Formula  Symmetry  System  Method  Remark  Result
VCrIrSi  F-43m  In substituting for Si, 25% In  LDA  -  density of states within about 0.4 eV of the Fermi level 0.707 states/eV per atom
Pd₂ZrSi₂  I4/mmm  -  AM05  -  density of states within about 0.4 eV of the Fermi level 0.512 states/eV per atom
Co2NiCu3Al6  Cm  Zn substituting for Cu (site 2 of 3), 1 in 9  BEEF-vdW  -  density of states within about 0.4 eV of the Fermi level 0.347 states/eV per atom; spin polarisation near the Fermi level -3.93 %; largest spin moment on one atom 0.234 μB
FeIr₂  C2/c  -  PBEsol  -  density of states within about 0.4 eV of the Fermi level 1.145 states/eV per atom; largest spin moment on one atom 2.011 μB
Zr5Pb3Te  P63/mcm  neutral Pb vacancy, 36-atom cell  HSE06  -  density of states within about 0.4 eV of the Fermi level 0.469 states/eV per atom
Sr₂Pt₄Zn₃Al  P4̄m2  neutral zinc monovacancy (V_Zn) (4-fold site), 40-atom cell  r2SCAN+SOC  -  density of states within about 0.4 eV of the Fermi level 0.318 states/eV per atom
HfZr₂Ti₃N₆  P2/m  -  rev-vdW-DF2  -  density of states within about 0.4 eV of the Fermi level 0.431 states/eV per atom
NpAl₂  Fd3̄m  neutral neptunium monovacancy (V_Np), 24-atom cell  LDA  -  density of states within about 0.4 eV of the Fermi level 1.798 states/eV per atom; spin polarisation near the Fermi level 63.66 %; net spin moment of the cell 27.94 μB; largest spin moment on one atom 3.553 μB
Hf₃Zr₃VBi₂  P31m  neutral interstitial vanadium, 27-atom cell  r²SCAN  doubtful: the average over energy may be far from the value at the Fermi level itself, and can even change the other way  density of states within about 0.4 eV of the Fermi level 0.784 states/eV per atom
Ag₅Cu₂  R3̄m  -  PBEsol  -  density of states within about 0.4 eV of the Fermi level 0.271 states/eV per atom
Hf₃ZrS₇Te  P3m1  selenium dopant on a sulfur site (Se_S) (site 4 of 7), 1 in 28  HISS  -  density of states within about 0.4 eV of the Fermi level 0.111 states/eV per atom
WAl₅  P6₃22  antimony dopant on an aluminum site (Sb_Al) (site 1 of 3), 1 in 30  r2SCAN-L  -  density of states within about 0.4 eV of the Fermi level 0.242 states/eV per atom
Pd2Ni5  R-3m  -  MS-B86bl  -  density of states within about 0.4 eV of the Fermi level 1.103 states/eV per atom; spin polarisation near the Fermi level -67.26 %; largest spin moment on one atom 0.833 μB
NiSbAs  Pmn2₁  neutral antimony on the nickel site (Sb_Ni), 24-atom cell  HSE06  -  density of states within about 0.4 eV of the Fermi level 0.285 states/eV per atom
Y3Zn2Si4  C2/m  neutral Y interstitial, 27-atom cell  PBEsol  -  density of states within about 0.4 eV of the Fermi level 0.360 states/eV per atom
Sr2NbO4  I4/mmm  -  r²SCAN  -  density of states within about 0.4 eV of the Fermi level 0.360 states/eV per atom
Hf₃Ti₃C₂N₄  P4mm  selenium dopant on a nitrogen site (Se_N) (site 3 of 4), 1 in 16  vdW-DF  -  density of states within about 0.4 eV of the Fermi level 0.264 states/eV per atom
YbFe₂Ge₂  I4/mmm  zinc dopant on a germanium site (Zn_Ge), 1 in 10  rVV10  4f moments left out  density of states within about 0.4 eV of the Fermi level 0.715 states/eV per atom; spin polarisation near the Fermi level -30.53 %; net spin moment of the cell 16.86 μB; largest spin moment on one atom 1.918 μB
La3Pt8Ni  R-3m  Zr substituting for La (20-fold site), 1 in 12  SOGGA  -  density of states within about 0.4 eV of the Fermi level 0.695 states/eV per atom
CaTiIr₂Ge  I4̄m2  neutral iridium monovacancy (V_Ir), 25-atom cell  HISS  -  density of states within about 0.4 eV of the Fermi level 0.462 states/eV per atom
BaPt₄In₆  I4̄2m  -  mBEEF  -  density of states within about 0.4 eV of the Fermi level 0.338 states/eV per atom
FePd₅Au₂  I4/mmm  chromium dopant on an iron site (Cr_Fe), 1 in 4  HISS  -  density of states within about 0.4 eV of the Fermi level 0.377 states/eV per atom; spin polarisation near the Fermi level -19.20 %; largest spin moment on one atom 3.926 μB
Nb₂W₂S₇Te  P1  neutral niobium monovacancy (V_Nb) (4-fold site), 24-atom cell  MVS  -  density of states within about 0.4 eV of the Fermi level 0.337 states/eV per atom
Hf₃NbAl₂C₂  P3m1  -  r2SCAN+SOC  -  density of states within about 0.4 eV of the Fermi level 0.311 states/eV per atom